DFT results

Formula	Case	Theory	Remark	Result
hydroxylated α-quartz SiO<sub>2</sub>(10-10) with 7.6 vicinal silanols nm⁻²	etch step (*O)3Si(OH) + HF(g) + NH3(g) → (*O)3SiF + H2O(g) + NH3(g) (HF replacing OH, with NH3 as the proton's relay), 1.31 nm² cell	r2SCAN+rVV10	the saddle covers only a later part of the step	lower bound on the wavenumber of the unstable (imaginary) mode at the TS 263 1/cm
amorphous Si<sub>2</sub>N<sub>2</sub>O surface with 1.7 NH<sub>2</sub>/nm², 3.4 OH/nm² and 3.4 NH/nm²	etch step (*N)(*O)2Si(NH2) + HCl(g) → (*N)(*O)2SiCl + NH3(g) (HCl replacing NH2), at the Si that starts bonded to O at 1.63, O at 1.64, N at 1.71 and N at 1.72 Å, whose 1.71 Å bond breaks, 1.18 nm² cell	r2SCAN+rVV10	one patch of a glass that a learned potential made; one site of one small amorphous model; the saddle covers only a later part of the step; the surface is metastable, as it has a lower form; so low a frequency is only rough	lower bound on the wavenumber of the unstable (imaginary) mode at the TS 50 1/cm
Ge(111) surface with each topmost Ge atom bonded to one H atom	etch step (*Ge)GeHCl2 + H2O(g) → *GeH + GeHCl2(OH)(g) (H2O breaking the last Ge-Ge back bond), 1.25 nm² cell	r2SCAN+rVV10	so low a frequency is only rough	lower bound on the wavenumber of the unstable (imaginary) mode at the TS 169 1/cm
pristine α-Al<sub>2</sub>O<sub>3</sub>(1-102)	etch step *AlF2 + HF(g) → *AlF2-F + H (on 1 O), where F is shared with Al (HF splitting its H-F bond; once the site has reacted with 2 HF), 1.22 nm² cell	r2SCAN+rVV10	the saddle covers only a later part of the step; so low a frequency is only rough	lower bound on the wavenumber of the unstable (imaginary) mode at the TS 41 1/cm
(2×1)-reconstructed Si(001) slab with the remaining surface sites capped by Cl atoms	reaction C2H2(g) → C2H2* (addition to dangling bonds; one C atom bonds to each site) at the two atoms of one dimer (bare Si and bare Si), 2.36 nm² cell	r2SCAN+rVV10	so low a frequency is only rough	lower bound on the magnitude of the unstable-mode frequency at the transition state 81 1/cm
GaN(0001) with co-adsorbed H on surrounding sites	reaction SiH2Cl2(g) + NH2* → NH(SiH2Cl)* + HCl(g) (exchange with a surface group; the molecule's Si atom gives one of its own H atoms to the leaving group, and takes the surface's) at a surface Ga atom, H on three top atoms in four, a neighbouring Ga bears H, 1.05 nm² cell	r2SCAN+rVV10	other bonds change too; the saddle covers only a later part of the step; the surface rearranged as it relaxed	ν<sub>i</sub>(TS), lower bound 172 1/cm
H-terminated diamond(100)-(2×1), one H per dimer atom	etch step (*C)2(*CH)CH + HF(g) + HF(g) → (*C)2(*CH)CF + HF(g) + H2(g) (HF replacing H, with a second HF as the proton's relay), 1.01 nm² cell	r2SCAN+rVV10	the saddle may be that of another motion; so low a frequency is only rough	lower bound on the wavenumber of the unstable (imaginary) mode at the TS 163 1/cm
(OH + H)/Si<sub>0.5</sub>Ge<sub>0.5</sub>(100) (one Si–OH and one Ge–H per dimer, alternate sides of the row)	etch step (*Ge)2(*GeH)Si(OH) + H2O(g) + H2O(g) → (*Ge)(*GeH)Si(OH)2 + *GeH + H2O(g) (H2O breaking the Si-Ge back bond, with a second H2O as the proton's relay), at the Si that starts bonded to O at 1.66, Ge at 2.39, Ge at 2.39 and Ge at 2.46 Å, whose 2.39 Å bond breaks, 1.22 nm² cell	r2SCAN+rVV10	one random arrangement of the alloy	lower bound on the wavenumber of the unstable (imaginary) mode at the TS 532 1/cm